We ran DFT (PBE) on a (111)-oriented film of Sn (about 8 Å thick, with Ge for the outermost Sn) and found that its density of states within about 0.2 eV of the Fermi level is 0.355 states/eV per atom.